orthorhombic LiCuGa2S4 [Ama2] was studied in DFT (PBEsol), where its total-energy difference E − E(ordered I-4) equals 56.76 meV/atom.